Computed values

* F–Y pair (3-fold coordinated F) in 2-nm-thick HfO2 on top of 1-nm-thick SiO2 with a dipole potential step of +0.2 V: PBEsol equivalent oxide thickness 1.45 nm